{"compound": "Ni₃Ge", "space_group": "I4/mmm, no. 139", "system": "(100) surface plane, 7.2 Å slab", "method": "DFT-HSE06", "remark": "doubtful: it includes the strain energy of another functional's geometry", "γ_surf [J m-2]": 1.97}
{"compound": "UCuPO", "space_group": "P4/nmm", "system": "(100) surface, 7.4 Å film", "method": "rVV10", "work function [eV]": 3.95}
{"compound": "tetragonal germanium phosphide", "space_group": "I4mm, no. 107", "system": "neutral P vacancy defect, Ge-rich limit, 32-atom supercell", "method": "DFT-PBEsol", "remark": "doubtful", "defect formation energy [eV]": 1.18}
{"compound": "Cs2KRbAs6", "space_group": "Fmm2", "method": "TASK", "harmonic mean of the directional hole effective masses [mₑ]": 0.787}
{"compound": "L12 trinickel silicide", "method": "PBEsol+DMFT", "largest persistent d-electron local moment in the paramagnet [μ_B]": 0.079, "maximum short-time (τ = 0) d-shell moment [μ_B]": 1.002, "effective mass enhancement": 1.492}
{"compound": "PdGeS₃", "system": "In substituting for Pd in a sheet, 1 of 4 replaced", "method": "DFT-PBEsol", "remark": "doubtful: a reported test of magnetic order or of stability may not show what is said of it", "substitutional energy [eV]": -0.45}
{"compound": "Rb₂TiF₅", "space_group": "P4/mmm, no. 123", "system": "Cl substituting for F (2-fold site), 1 of 20 replaced", "method": "SevenNet-l3i5 (machine-learned potential)", "substitutional energy [eV]": 2.45}
{"compound": "La₃YBiSb₃", "space_group": "Amm2, no. 38", "method": "DFT-r2SCAN", "crystal density [g/cm3]": 6.528, "⟨dNN⟩ [Å]": 3.214, "a-axis length [Å]": 4.598, "b-axis lattice constant [Å]": 13.00, "c-axis lattice parameter [Å]": 9.190, "mean Sb–neighbor distance (6 nearest neighbors) [Å]": 3.244}
{"compound": "CaCo₂Sn₂", "space_group": "I4/mmm, no. 139", "system": "(101) surface plane, 3.9 Å slab", "method": "BEEF-vdW", "magnetic moment [Bohr magnetons per atom]": 0.40}
{"compound": "CdSiN2", "space_group": "I-42d", "system": "(110) surface, 16.9 Å film", "method": "DFT-r2SCAN", "calculated Eg^dir [eV]": 1.969}
{"compound": "Sr₂LaMn₂O₇", "space_group": "I4mm, no. 107", "system": "neutral La vacancy defect, 48-atom simulation cell, with respect to the elemental phases", "method": "optPBE-vdW", "remark": "doubtful: it includes the strain energy of another functional's geometry", "defect formation energy [eV]": 7.38}
{"compound": "Mg₂SeTe", "space_group": "R3̄m, no. 166", "system": "(112̄0) surface plane, 12.1 Å slab", "method": "DFT-HSE06", "CBM depth below vacuum [eV]": 3.67}
{"compound": "NiBi₂O₆", "space_group": "P4₂/mnm, no. 136", "system": "(001) surface plane, 9.8 Å slab", "method": "DFT (LDA)", "remark": "doubtful: it includes the strain energy of another functional's geometry", "γ_surf [J m-2]": 1.18}
{"compound": "Ta2WMn", "space_group": "P4/mmm", "system": "(110) surface, 4.4 Å film", "method": "WC", "magnetic moment [Bohr magnetons per atom]": 0.36}
{"compound": "ZrRh₃Ge₂", "space_group": "P6₃/mmc, no. 194", "system": "(101̄0) surface plane, 3.7 Å slab", "method": "DFT-PBEsol", "work function [eV]": 4.61}
{"compound": "Ca2AgTeO6", "space_group": "P1", "method": "DFT-PBEsol", "near-Fermi-level density of states (DOS, window half-width ≈ 0.4 eV) [states/eV per atom]": 0.263}
{"compound": "Y₃NiIn₅", "system": "(101̄0)-oriented film, thickness: approx. 13 Å, indexing: ordered cell, substitution: Ga for outermost In", "method": "DFT-PBEsol", "near-Fermi-level density of states (DOS, window half-width ≈ 0.2 eV) [states/eV per atom]": 0.563}
{"compound": "α-titanium", "system": "Al substitutional, 1 of 36 replaced", "method": "SevenNet-0 (machine-learned potential)", "substitutional energy [eV]": -1.42}
{"compound": "Ru4PdSi5", "space_group": "P4/mmm", "system": "(110) surface, 6.2 Å film", "method": "HISS", "work function [eV]": 4.97}
{"compound": "Bi₂Sb₄S₃Te₆", "space_group": "Cm, no. 8", "system": "two-dimensional crystal, number of layers: 1", "method": "rVV10", "CBM depth below vacuum [eV]": 4.79}
{"compound": "YAlSi", "space_group": "P-62m", "system": "(10-10) surface, 12.1 Å film", "method": "DFT-PBEsol", "work function [eV]": 3.17}
{"compound": "Ta₃MoGa₂C₂", "space_group": "P3m1, no. 156", "system": "(112̄0) surface plane, 7.7 Å slab", "method": "AM05", "near-Fermi-level density of states (DOS, window half-width ≈ 0.2 eV) [states/eV per atom]": 0.638}
{"compound": "Nb₅Au", "space_group": "P1̄, no. 2", "method": "BEEF-vdW", "near-Fermi-level density of states (DOS, window half-width ≈ 0.4 eV) [states/eV per atom]": 0.963}
{"compound": "Cd₂HgTe₃", "space_group": "Cmc2₁, no. 36", "system": "(110) surface plane, 13.8 Å slab", "method": "DFT-HSE06", "γ_surf [J m-2]": 0.15}